Simulation summary

formula & case & theory & remark & result \\
\hline
amorphous SiO$_2$ with a surface concentration of 1.4 free –OH sites/nm² & etch step (*O)3Si(OH) + H2O(g) → (*O)2Si(OH)2 + *OH (H2O breaking the Si-O back bond), scission of the 1.66 Å bond at the Si with starting Si-O bonds of 1.62, 1.64, 1.64 and 1.66 Å, in-plane cell area 1.45 nm² & rev-vdW-DF2//r²SCAN+rVV10 & r2SCAN+rVV10 missed its lab check on barriers; a higher saddle may lie on the way; one patch of a glass that a learned potential made; one site of one small amorphous model; other bonds change too; the surface is metastable, as it has a lower form & activation barrier (from the adsorbed state) 1.05 eV; transition-state energy (relative to the separated reactants) 0.05 eV; reverse barrier 1.75 eV; overall barrier (largest rise from any state to a later one) 1.05 eV \\
β-Si3N4(0001) with 6.0 OH and 6.0 NH per nm² & reaction N-H* + Hf(OiPr)4 → N-Hf(OiPr)3* + iPrOH (Hf(OiPr)4 = tetraisopropoxohafnium), 1.50 nm² cell & optB88-vdW//r²SCAN+rVV10 & r2SCAN+rVV10 missed its lab check on barriers; a lower path may exist; the slab has a lower form & activation barrier (from the adsorbed state) 1.16 eV; transition-state energy (relative to the separated reactants) -0.71 eV \\
otherwise H-covered Si(001)-2×1 with unrebonded SB steps & reaction Si2H6(g) → SiH3* + SiH3* (dissociative adsorption) at two neighbouring atoms of a step's edge (bare Si and bare Si), 4.73 nm² cell & HSE06-D3(BJ)//r²SCAN+rVV10 & r2SCAN+rVV10 missed its lab check on barriers; a spin crossing wasn't calculated; its electronic state is in doubt & activation barrier (from the adsorbed state) 0.73 eV; transition-state energy (relative to the separated reactants) 0.11 eV; reverse barrier 2.82 eV; overall barrier (largest rise from any state to a later one) 0.73 eV \\
clean GaAs(001)-c(4×4)α surface & reaction Zn(CH3)2(g) → ZnCH3* + CH3* (dissociative adsorption; ZnCH3 goes to the Ga atom and CH3 to the As atom) at the two atoms of one dimer (bare Ga and bare As), central member of a block of dimers, supercell area 1.28 nm² & HSE06-D3(BJ)//r²SCAN+rVV10 & r2SCAN+rVV10 missed its lab check on barriers; a barrierless path may exist; a lower path may exist & activation barrier (from the adsorbed state) 0.58 eV; transition-state energy (relative to the separated reactants) -0.03 eV; reverse barrier (from an intermediate) 1.45 eV; overall barrier (largest rise from any state to a later one) 0.58 eV \\
O-Ru(EtCp)* on amorphous HfO$_2$ (6.7 OH nm⁻²) formed from Ru(EtCp)2 and O-H* by EtCpH elimination & reaction Ru(EtCp)* + H2 → RuH(EtCp)* + H* (with that H on an atom that held the fragment), 1.19 nm² supercell & ωB97M-V//r²SCAN+rVV10 & not checked against measurements; one patch of a glass that a learned potential made; the adsorbed molecule has a nearly broken bond; the reference surface relaxed to a lower form & activation barrier (from the adsorbed state) 0.82 eV \\
Ru(0001) with 4.0 F per nm² on its terrace & etch step *RuF3 + *F → RuF4(g) (the Ru is an adatom, and takes F from the terrace), 1.01 nm² cell & r²SCAN+rVV10 & not checked against measurements; a higher saddle may lie on the way; a structure isn't fully relaxed & activation barrier 0.63 eV; reverse barrier (from the adsorbed products) 0.15 eV \\
hydroxylated monoclinic ZrO$_2$(-111) with 4.5 bridging OH nm⁻² & reaction C4H12NOSi* + H2 → C4H13NOSi + H* at a full inhibitor layer of bis(dimethylamino)dimethylsilane (bound by SiMe2(NMe2)2 + H* → SiC4H12N* + C2H7N; 2.3 per nm²), 1.33 nm² supercell & rev-vdW-DF2//r²SCAN+rVV10 & r2SCAN+rVV10 missed its lab check on layers' densities and losses; a higher saddle may lie on the way & activation barrier (from the adsorbed state) 1.70 eV; transition-state energy (relative to the separated reactants) 1.62 eV \\
clean TiSi$_2$(001) with the C54 structure & reaction HfCp2Me2 → Hf(C5H5)Me2* + C5H5* (HfCp2Me2 = bis(cyclopentadienyl)dimethylhafnium), 1.57 nm² supercell & r²SCAN+rVV10 & this method missed its lab check on barriers; a lower, reacted state exists; other bonds change too; the saddle may be that of another motion; the slab has a lower form & activation barrier (from the adsorbed state) 0.33 eV \\
clean Si(001)-(2×1) & reaction SnCl2(g) → SnCl2* (addition to dangling bonds; the Sn atom bridges the two sites) at neighbouring atoms of two dimers in one row (bare Ge and bare Ge), 2.36 nm² surface cell & rev-vdW-DF2//r²SCAN+rVV10 & r2SCAN+rVV10 missed its lab check on barriers; a lower path may exist; other bonds change too; the saddle covers only part of the step; the saddle may be that of another motion & activation barrier (from the adsorbed state) 0.08 eV; transition-state energy (relative to the separated reactants) -2.04 eV \\
unpassivated TiN(100) surface & reaction HfCl3* → HfCl2* + Cl* (further dissociation; following HfCl4 → HfCl3* + Cl*; the grafted Hf is bonded to one N of the surface), 1.16 nm² surface cell & r²SCAN+rVV10 & not checked against measurements; a lower path may exist; its electronic state is in doubt & activation barrier 1.06 eV \\
clean W(110) surface & reaction HfCp2Me2 → Hf(C5H5)2Me* + Me* (HfCp2Me2 = bis(cyclopentadienyl)dimethylhafnium) at a full inhibitor layer of butylphosphonic acid (bound by BuPO3H2 → PC4H10O3* + ½ H2; 5.4 per nm²), less one molecule per cell,, 1.48 nm² supercell & r²SCAN+rVV10 & not checked against measurements; from a constrained structure, not a true saddle; its electronic state is in doubt; the inhibitors move aside, over an unknown barrier; the reference layer relaxed to a lower form & activation barrier (from the adsorbed state) 6.05 eV \\
a-Al$_2$O$_3$ with an OH site density of 7.2 sites/nm² & reaction O-H* + SiMe(NMe2)3 → O-SiMe(NMe2)2* + HNMe2 (SiMe(NMe2)3 = tris(dimethylamino)(methyl)silane), 1.11 nm² supercell & r²SCAN+rVV10 & this method missed its lab check on barriers; a higher saddle may lie on the way; one patch of a glass that a learned potential made; the slab has a lower form & activation barrier (from the adsorbed state) 0.79 eV; transition-state energy (relative to the separated reactants) -0.40 eV \\
clean Cu(111) surface & reaction toluidine → C7H8N* + H* (by C-H scission; toluidine = p-toluidine), 0.88 nm² supercell & RPBE//r²SCAN+rVV10 & r2SCAN+rVV10 missed its lab check on barriers & activation barrier (from the adsorbed state) 1.82 eV; transition-state energy (relative to the separated reactants) 2.37 eV \\
AlOF in the amorphous phase & ligand transfer F* + SiCl2(CH3)2 → Cl* + SiFCl(CH3)2, which hands Cl to a top Al atom (originally bonded to 4 F and 2 O), 1.39 nm² surface cell & rev-vdW-DF2//r²SCAN+rVV10 & r2SCAN+rVV10 missed its lab check on barriers; a higher saddle may lie on the way; one site of one small amorphous model; the barrier may be largely the molecule's release from another site; the starting site has a lower form & activation barrier (from the adsorbed state) 1.22 eV; transition-state energy (relative to the separated reactants) 0.52 eV; reverse barrier (from the adsorbed products) 1.60 eV; overall barrier (largest rise from any state to a later one, desorption included) 1.22 eV \\